First-principles data

PBE+U gives cubic spinel Cr₂CdO₄ (ferromagnetic order) a net moment of 0.86 μB per atom.